Pd₅PtCu₂ [P4/nmm] by r2SCAN meta-GGA → formation energy -0.07 eV atom⁻¹
defect chalcopyrite CdAl₂S₄ by r2SCANh → formation energy -1.20 eV atom⁻¹
KBa₃CuO₄ [I4mm] by r2SCAN meta-GGA → crystal density 5.20 g/cm³, energy relative to the most stable decomposition products 10 meV atom⁻¹
NaMnVO4 [Pnma] by r2SCAN+U+rVV10 → formation energy -2.31 eV atom⁻¹
UZrO₄ [P1̄] by r2SCAN meta-GGA → mean Li half-cell voltage on discharge to 0.05 V 0.40 V, specific capacity for lithium down to 0.05 V 273 mAh/g, volume expansion on discharge to 0.05 V vs. Li metal 39 %
Ra₃BaCo₄O₁₂ [Imm2] by r2SCAN+U → mass of O₂ liberated in step 1 per unit mass of starting material 1.3 %
BaZnB₂O₅ [C2] by DFT (PBE) → crystal density 4.09 g/cm³, energy relative to the most stable decomposition products 9 meV atom⁻¹, energy of cohesion 5.87 eV atom⁻¹
Cu5Mn4F18 [P21/c] by r2SCAN meta-GGA → crystal density 4.47 g/cm³, energy relative to the most stable decomposition products 1 meV atom⁻¹, energy of cohesion 4.10 eV atom⁻¹
NiAs-type CrTe by DFT (PBE) → crystal density 6.43 g/cm³, energy relative to the most stable decomposition products 153 meV atom⁻¹, energy of cohesion 3.28 eV atom⁻¹, N(E_F) 0.46 per eV per atom
RbAuZrTe₃ [P2₁/m] by r2SCAN+rVV10 → formation energy -0.92 eV atom⁻¹
Mn2PtO6 [P42/mnm] by r2SCAN+U → formation energy -1.46 eV atom⁻¹
ZnFe₄F₁₄ [C2] by r2SCAN+U → largest site-resolved magnetic moment 4.08 Bohr magnetons, J_s 0.00 T, ferromagnetic stabilization energy relative to the lowest competing magnetic order -116.8 meV per magnetic atom